First-principles data

Task: estimate the RPBE//r2SCAN+rVV10 result for the removal of one surface atom as AlCl3(g) on AlN(0001) with every outermost Al singly capped (OH:H₂O = 3:1), after adsorptive uptake of 8.0 HCl nm⁻² (1.00 nm² cell) (remark: not checked against measurements; a rebuilt layer, which a real surface needn't reach; an upper bound; the polar slab has an unscreened field; the starting surface has a lower form).
Answer: E_removal (easiest site found, any ligands from the surface) 0.80 eV

Q: What does r2SCAN with semicore states give for an O atom (bonded to 3 Ga at 1.81 to 1.97 Å) (the lower in coupling of 2 such) in Ga₂O₃ in the amorphous phase (defect-free, quenched sample 7) (remark: such values missed their lab check; a learned potential made the glass)?
A: The NQCC C_Q for ¹⁷O is 4.56 MHz.

Task: estimate the r2SCAN+rVV10 result for the reaction Si-Si + HBr → Si-Br + H-Si of one molecule with one Si-Si bond in SiOₓ glass (x = 1.75, simulated as Si₄₀O₇₀) (at one 2.35 Å bond picked as typical, with the attacked Si bonded to 3 O and 1 Si, and the leaving Si to 3 O and 1 Si at angles of 106°, 109° and 117° to the bond) (remark: barely checked against measurements; the glass is a bond-switching model; other bonds change too; probably about 0.2 eV too low, to judge by coupled cluster on molecules).
Answer: ΔE‡ (relative to the separated gas molecule and glass) 1.76 eV and E_TS − E(lowest state of the molecule beside the bond) 1.90 eV

Task: estimate the RPBE//rev-vdW-DF2 result for the reaction Al(acac)(CH3)* → Al(CH3)* + acac* on Al/Ru-terminated RuAl(110) (acac: acetylacetonate) (remark: this method puts whole depositions too far uphill).
Answer: reaction energy with each species adsorbed separately 0.28 eV

Q: What does ωB97M-V/SMD//B3LYP-D4 give for aqueous Sc-N scission with F⁻ as the etching species (ScCl₂(H₂O)-NHSc(OH)₂(H₂O) cluster for ScN) (3 further explicit waters, etchant at 1 mol/L, a path on which the metal first binds the new group) (remark: this method missed its lab check; the change with temperature is unreliable; the metal has fewer neighbors than in many solids, so may react far more easily than its film; the metal may hold too few waters; ωB97M-V's barriers on metals are below measured ones; forms with a further bridge, which can be much lower, were left out)?
A: The Gibbs free energy barrier at 80 °C (largest rise from the reactants or any preceding minimum) is 64.8 kJ mol⁻¹ and the decadic logarithm of the Eyring–Polanyi rate per bond in s⁻¹ at 80 °C with etchant at 1 mol dm⁻³ is 3.3.

Task: estimate the HSE06 on r2SCAN geometries result for a Zn atom (bonded to 4 O; 3.64 Å from the defect) at an O vacancy (charge +2; the missing O was bonded to 2 In and 2 Zn; nearest metals Zn at 2.1 Å, In at 2.2 Å, In at 2.3 Å, Zn at 2.4 Å and Zn at 3.2 Å) in a-InGaZnO (In:Ga:Zn = 5:1:6) (remark: such values missed their lab check; a learned potential made the glass).
Answer: ⁶⁷Zn quadrupole coupling constant (C_Q) 23.6 MHz

Task: estimate the HISS result for interstitial H in zinc-blende AlAs (F-43m) (net spin 1 μB at charge 0 and 0 μB at charge -1) (remark: one charge is never the lowest (negative U); such values missed their lab check).
Answer: vertical photoluminescence energy for electron capture at charge 0 0.71 eV and E_abs for hole photoemission to the valence band from q = 0 (vertical) 1.67 eV

Task: estimate the HSE06 on r2SCAN geometries result for an O atom (neighbours Zn at 1.91 Å (which has 3 O), In at 2.06 Å (4 O), In at 2.29 Å (6 O); 1.98 Å from the defect) with the most spin in its sphere at an O vacancy with one H 3.8 Å away (charge 0; as H on metal; the missing O was bonded to 1 In and 2 Zn; the metals nearest to the vacant site are Zn at 1.8 Å, In at 1.9 Å, Zn at 2.1 Å, Zn at 2.5 Å and Zn at 3.2 Å) in low-density a-InGaZnO₄ model with ρ = 5.24 g·cm⁻³ (remark: not checked against measurements; a learned potential made the glass; this form is never the stable one in HSE06).
Answer: isotropic ¹⁷O hyperfine constant a_iso -69.0 MHz, principal value of A(¹⁷O) with the smallest magnitude -44.0 MHz, intermediate-magnitude principal value of the ¹⁷O hyperfine tensor -45.0 MHz and ¹⁷O hyperfine principal value (largest in magnitude) -119 MHz

Q: What does r2SCAN+rVV10 on rescaled rev-vdW-DF2 geometries give for subsurface O interstitial in Pt(111) (the most weakly bound atom of an adsorbed layer of 4.2 O atoms/nm² (2 per cell), with the others left on the surface, most stable site 2.15 to 4.3 Å deep) (remark: the same calculation in rev-vdW-DF2 missed its lab check on pure metals)?
A: The ΔE relative to on-surface O is 2.31 eV.

Task: estimate the rev-vdW-DF2 result for an ordered monolayer of the sulfonic acid C4H10O3S (R-SO3H → RSO3* + H*, R = butyl, H* on a surface anion) on pristine RuO₂(110) (5.1 molecules per nm², 2 per cell) (remark: this kind of calculation missed its lab check; r2SCAN+rVV10's magnetism here may be an artefact; such changes were mostly too negative; not every molecule is bonded to the surface; without spin, though the layer may be magnetic).
Answer: work function shift relative to the uncoated surface 0.34 eV

Task: estimate the r2SCAN+rVV10 result for SrHfO₃ perovskite (2 Er_Hf + 1 O vacancy per 8 f.u.) (lowest arrangement found, stress-free, space group Pm, pseudocubic axes a ≤ b ≤ c) (remark: this method missed its lab check).
Answer: soft TO mode frequency for E ∥ a 71 1/cm, frequency of the b-polarised soft phonon 221 1/cm, c-axis soft-mode frequency 221 1/cm, soft-mode share of the a-axis lattice permittivity 0.12, soft-mode dielectric strength normalised to the sum over all polar phonons (E ∥ b) 0.14 and soft-mode dielectric strength normalised to the sum over all polar phonons (E ∥ c) 0.12

Task: estimate the r2SCAN on HSE06 geometries result for C on B's site next to interstitial H in BN (F-43m) (charge -1, spin 1/2, about Cs symmetry, nucleus: B with 4 N at 1.54 to 1.57 Å, 2.43 Å from the atom with the most spin, mean of 2 alike) (remark: this charge is never the stable one; in a test radical the isotropic part was over 25% off the all-electron value).
Answer: isotropic component of the boron-11 hyperfine interaction 18.5 MHz and ¹¹B anisotropic hyperfine constant b (A∥ = a + 2b) 2.04 MHz

Task: estimate the ωB97M-V//r2SCAN+rVV10 result for GaMe3 adsorbed on Si(111), with one F on each top Si atom (coverage 0.87 per nm², intact) (remark: not checked against measurements; an idealized termination).
Answer: adsorption energy E_ads (negative = exothermic) -0.35 eV

Q: What does LAK ΔSCF on r2SCAN geometries give for an O atom (bonded to 1 Ti at 2.00 Å and 2 Hf at 2.00 to 2.04 Å; 4.1 Å from the defect's centre; 2.0 Å into the amorphous HfO2 from the electrode's outer plane) at a C vacancy (2.0 Å into the electrode from the electrode's outer plane) in a stack of Ti₃AlC(001)/a-HfO₂/Ti₃AlC(001) stack (remark: atoms' shifts narrowly missed their lab check; one small model of the interface; the stack's own moments are left out; the shift's zero is unsure by a few tenths of an eV)?
A: The O 1s CLS vs. the mean BE 3–5.5 Å from the metal in defect-free a-HfO₂ is -0.65 eV.

Task: estimate the DD-RSH-CAM result for Nb on Al's site in CuAu-ordered GaAlAs2 (P-4m2) (an ordered alloy).
Answer: distance between Nb and its nearest neighbor As in the +2 charge state 2.46 Å, magnitude of the Nb displacement from its lattice site for defect charge +2 0.03 Å, distance between Nb and its nearest neighbor As in the +1 charge state 2.50 Å, magnitude of the Nb displacement from its lattice site for defect charge +1 0.03 Å, distance between Nb and its nearest neighbor As in the 0 charge state 2.53 Å and magnitude of the Nb displacement from its lattice site for defect charge 0 0.02 Å

Task: estimate the DD-PBE0 on HSE06 geometries result for O at a substitutional site paired with Mg at a substitutional site (O_C–Mg_C) in diamond (carbon) (charge 0, spin 1, about Cs symmetry) (remark: the ground state is unsure).
Answer: summed spin population Σρ(C) 1.83 electrons, summed spin population Σρ(Mg) 0.07 electrons and summed spin population Σρ(O) 0.10 electrons